{"formula": "low-density amorphous InGaZnO4 (5.24 g/cm³)", "case": "O atom (bonded to 2 Ga and 1 Zn; 3.16 Å from the defect) at interstitial H (charge -1; as H on metal; nearest metals Zn at 1.7 Å, Zn at 1.8 Å, In at 3.1 Å, In at 3.4 Å and Zn at 3.7 Å)", "xc": "r²SCAN", "remark": "not checked against measurements; a learned potential made the glass; the structure isn't a minimum in HSE06; usually not the lowest form at this charge; includes a lasting rearrangement of the glass; without the cell's charged background, about 0.2 eV higher per unit of positive charge; with the core hole its sign may differ", "initial-state O 1s binding-energy shift (relative to its element's mean in the defect-free film) [eV]": -0.07, "initial-state O 1s binding-energy shift (relative to the same atom without the defect) [eV]": -0.24}